Crystal & Case & Theory & Remark & E$_{slab}$+ads − E$_{slab}$ − E$_{ads}$,free [eV] \\
\hline
AlMe3 adsorbed on β-Si3N4(0001) with 6.0 NH2 and 6.0 NH per nm² & coverage 0.67 per nm², intact & r²SCAN+rVV10 & not checked against measurements; counts from the monomer, though the vapour can be largely dimers & -1.48 \\
HF adsorbed on α-quartz SiO2(10-10) with 7.6 vicinal silanols per nm² & molecular adsorbate, areal density 0.76 nm⁻² & CCSD(T)-corrected RPA+rSE//r²SCAN+rVV10 & not checked against measurements & -0.55 \\
Si2Cl6 adsorbed on bare CoSi2(111), ending in a Si-Co-Si trilayer & coverage 0.91 per nm², intact & rev-vdW-DF2 & not checked against measurements; at best metastable, as a reacted form is lower in r2SCAN+rVV10 & -0.47 \\
CF$_{3}$ on a free-standing MoS$_{2}$ monolayer & molecular adsorbate, areal density 0.72 nm⁻² & ωB97M-V//r²SCAN+rVV10 & not checked against measurements & -0.24 \\
HfCp(NMe2)3 adsorbed on bare Mo(110) & molecular adsorbate, areal density 0.89 nm⁻² & vdW-DF2 & the same calculation in r2SCAN+rVV10 missed its lab check & -1.33 \\
CoCp2 adsorbed on Ge(100)-(2×1), with one H on each dimer atom & coverage 0.78 per nm², intact & HSE06-D3//r²SCAN+rVV10 & not checked against measurements; the gap nearly closes, so it's sensitive to the cell and method & -0.61 \\
BCl3 adsorbed on amorphous Al2O3 with 7.2 OH per nm² & coverage 0.90 per nm², intact & RPA@PBEsol//r²SCAN+rVV10 & not checked against measurements; one small patch, and a learned potential made the glass; the surface is metastable, as it has a lower form; a bond of the surface opens & -1.64 \\
N$_{2}$ on fluorinated m-HfO$_{2}$(001) (7.6 bridging F/nm²) & molecular adsorbate, areal density 0.95 nm⁻² & HSE06-D3//r²SCAN+rVV10 & not checked against measurements; one of several forms of this termination; the surface is metastable, as it has a lower form & -0.36 \\